Computed values

Crystal	Case	Theory	Remark	Result
(2×1)-reconstructed Ge(100) with SH/H-capped dimers (one of each per dimer), every SH on the same side of the row	etch step (*Ge)2(*GeH)Ge(SH) + HF(g) → (*Ge)2GeF(SH) + *GeH2 (HF breaking the Ge-Ge dimer bond), at a site where one Ge atom starts bonded to S at 2.26, Ge at 2.45, Ge at 2.46, Ge at 2.50 Å, 1.28 nm² cell	rev-vdW-DF2//r2SCAN+rVV10	r2SCAN+rVV10 missed its lab check on barriers	ΔE‡ relative to the adsorbed state 1.41 eV; ETS relative to the separated reactants 0.96 eV; activation energy of the reverse reaction 1.22 eV
geminal-silanol-terminated α-quartz SiO2(0001) (9.7 OH nm⁻²)	etch step (*O)SiF3 + HF(g) + MeOH(g) → *OH + CH3OH(g) + SiF4(g) (HF breaking the last Si-O back bond, with MeOH as the proton's relay; once the site has reacted with 1 HF), 1.44 nm² cell	HSE06-D3(BJ)//r2SCAN+rVV10	r2SCAN+rVV10 missed its lab check on barriers	intrinsic activation barrier (referenced to the adsorbed reactants) 1.32 eV; ETS (relative to separated reactants) 0.02 eV; Ea,rev (from adsorbed products) 0.77 eV; overall Ea (max. rise from any state to a later one, incl. desorption) 1.32 eV
H/Si(110) at a coverage of one H on every top-layer Si atom	etch step (*Si)(*SiH)2Si• + HBr(g) → (*Si)(*SiH)2SiBr + H(g) (the dangling bond taking Br from HBr), 1.25 nm² cell	HSE06-D3(BJ)//r2SCAN+rVV10 with a CCSD(T) cluster correction	this method missed its lab check on barriers; a lower path may exist; no saddle was found; semilocal DFT tends to lower or remove radicals' barriers	intrinsic activation barrier (referenced to the adsorbed reactants) 0.36 eV
(10-10) surface of β-Si3N4 terminated by NH2 (4.5 nm⁻²) and NH (4.5 nm⁻²)	etch step (*N)3SiF + HCl(g) → (*N)2SiClF + *NH (HCl breaking the Si-N back bond), 1.32 nm² cell	rev-vdW-DF2//r2SCAN+rVV10	r2SCAN+rVV10 missed its lab check on barriers; a higher saddle may lie on the way; a proton is already shared or passed in the adsorbed state	intrinsic activation barrier (referenced to the adsorbed reactants) 2.07 eV
hydroxylated (0001) surface of α-Al2O3, with terminal and bridging OH at 5.1 and 5.1 nm⁻² respectively	etch step *Al + *OH + HCl(g) + H2O(g) → *Al-Cl + H2O(g) + H2O(g) (HCl turning OH into H2O, with H2O as the proton's relay), 1.37 nm² cell	rev-vdW-DF2//r2SCAN+rVV10	not checked against measurements; a higher saddle may lie on the way; the saddle covers only a later part of the step	Ea from the start of the path 0.28 eV; ETS (relative to separated reactants) -1.66 eV; overall Ea (max. rise from any state to a later one, incl. desorption) 1.73 eV
unpassivated Co(0001) surface	reaction F* + H* → HF (ligand's removal by adsorbed hydrogen; following HF → F* + H*), 0.84 nm² cell	RPBE//r2SCAN+rVV10	not checked against measurements	activation energy barrier (Ea) 1.14 eV; Ea,rev (from adsorbed products) 0.62 eV